Calculated properties

At the HSE06 level, the C_{O}–Ti_{Ga} center in β-gallium sesquioxide (space group C2/m, #12) shows a pairing energy for (C_{O}–Ti_{Ga})^1+ formed from C_{O}^0 + Ti_{Ga}^1+ (energy cost of separating the pair) of -0.01 eV and a pairing energy for (C_{O}–Ti_{Ga})^1- formed from C_{O}^1- + Ti_{Ga}^0 (energy cost of separating the pair) of 0.73 eV.